DFT results

Calculations on one HCl molecule in hydrogenated a-C containing 36 atom % H (C96H54 supercell) with transition-state theory on r²SCAN on r²SCAN+rVV10 geometries (remark: not checked against measurements; the glass is a bond-switching model; may hold only below about 10^4 Pa; for the intact gas, which may also react with the glass; uncertain by an order of magnitude or more; a real film may be far more permeable; in some cells a lower path may be missing) yield a log10 permeability in mol/(m s Pa) at 25 °C (dilute-gas limit, median of 5 cells) of -58.9. Calculations on one Kr atom in Si28B6P4O75 glass (a borophosphosilicate with Si, B and P in the atomic proportions 14:3:2) (single-cell bottleneck in a ring containing 5 silicon, 2 phosphorus and 7 oxygen atoms, center-to-nearest-atom distance 0.89 Å in the pristine glass, closest approach 2.79 Å between Kr and O) with transition-state theory on r²SCAN+rVV10 (remark: not checked against measurements; the glass is a bond-switching model; bonds of the glass change; counted from a lower form of the glass; uncertain by an order of magnitude or more; a real film may be far more permeable) yield a decimal logarithm of the permeability P (mol m⁻¹ s⁻¹ Pa⁻¹) of that simulation cell in the dilute-gas limit at 25 °C of -33.1, a decimal logarithm of the permeability P (mol m⁻¹ s⁻¹ Pa⁻¹) of that simulation cell in the dilute-gas limit at 200 °C of -26.1, a decimal logarithm of the permeability P (mol m⁻¹ s⁻¹ Pa⁻¹) of that simulation cell in the dilute-gas limit at 400 °C of -22.5 and a decimal logarithm of the permeability P (mol m⁻¹ s⁻¹ Pa⁻¹) of that simulation cell in the dilute-gas limit at 900 °C of -18.9. Calculations on one CO2 molecule in a-SiO2 with transition-state theory on r²SCAN+rVV10 (remark: not checked against measurements; a learned potential made the glass; may hold only below about 10^4 Pa; uncertain by an order of magnitude or more; a real film may be far more permeable) yield a log10 permeability in mol/(m s Pa) at 25 °C (dilute-gas limit, median of 5 cells) of -26.2. With transition-state theory on r²SCAN+rVV10, we obtain for one H2O molecule in fluorinated silica glass (SiOF) at 7 at.% F (simulated as Si36F8O68) (in one cell's bottleneck window, ringed by 10 silicon and 10 oxygen atoms, centered 2.37 Å from the nearest atom of the unperturbed matrix, closest approach 1.80 Å between hydrogen and fluorine) (remark: not checked against measurements; the glass is a bond-switching model; may hold only below about 10^4 Pa; uncertain by an order of magnitude or more; a real film may be far more permeable) a decimal logarithm of the permeability P (mol m⁻¹ s⁻¹ Pa⁻¹) of that simulation cell in the dilute-gas limit at 25 °C of -12.3. With transition-state theory on r²SCAN on r²SCAN+rVV10 geometries, we obtain for one N2 molecule in hydrogenated amorphous silicon carbonitride (SiCN:H) with 39% H (modelled as Si36N22C28H54) (remark: not checked against measurements; the glass is a bond-switching model; uncertain by an order of magnitude or more; a real film may be far more permeable; in some cells the top is approximate, as no saddle converged, or a lower path may be missing) a log10 permeability in mol/(m s Pa) at 25 °C (dilute-gas limit, median of 5 cells) of -27.6, a log10 permeability in mol/(m s Pa) at 200 °C (dilute-gas limit, median of 5 cells) of -22.9 and a log10 permeability in mol/(m s Pa) at 400 °C (dilute-gas limit, median of 5 cells) of -20.5. With transition-state theory on r²SCAN+rVV10, we obtain for one CO molecule in OSG network (SiCOH) of composition Si27C18O45H54 with 1.5 silicon atoms per CH3 group (at the bottleneck of one simulation cell, centered 1.86 Å from the nearest atom of the unperturbed glass, shortest guest–host contact C···H 2.44 Å) (remark: not checked against measurements; the glass is a bond-switching model; uncertain by an order of magnitude or more; a real film may be far more permeable) a decimal logarithm of the permeability P (mol m⁻¹ s⁻¹ Pa⁻¹) of that simulation cell in the dilute-gas limit at 25 °C of -17.8, a decimal logarithm of the permeability P (mol m⁻¹ s⁻¹ Pa⁻¹) of that simulation cell in the dilute-gas limit at 200 °C of -16.6 and a decimal logarithm of the permeability P (mol m⁻¹ s⁻¹ Pa⁻¹) of that simulation cell in the dilute-gas limit at 400 °C of -16.0. With transition-state theory on rev-vdW-DF2 on r²SCAN+rVV10 geometries, we obtain for one Kr atom in a-SiBCN containing 8 at.% H (Si28B24N54C8H10 cell) (remark: not checked against measurements; the glass is a bond-switching model; uncertain by an order of magnitude or more; a real film may be far more permeable) a log10 permeability in mol/(m s Pa) at 200 °C (dilute-gas limit, median of 5 cells) of -39.0 and a log10 permeability in mol/(m s Pa) at 400 °C (dilute-gas limit, median of 5 cells) of -31.7. Calculations on one CH4 molecule in a-Si:H supercell of composition H12Si108 (hydrogen atomic fraction 10%) with transition-state theory on r²SCAN on r²SCAN+rVV10 geometries (remark: not checked against measurements; a learned potential made the glass; uncertain by an order of magnitude or more; a real film may be far more permeable; in some cells a lower path may be missing, or what the saddle joins is unconfirmed, or the barrier is only a lower bound for its path, or one of the path's saddles is unconfirmed, so the barrier may be too low) yield a log10 permeability in mol/(m s Pa) at 25 °C (dilute-gas limit, median of 5 cells) of -101.6, a log10 permeability in mol/(m s Pa) at 200 °C (dilute-gas limit, median of 5 cells) of -69.7 and a log10 permeability in mol/(m s Pa) at 400 °C (dilute-gas limit, median of 5 cells) of -53.5.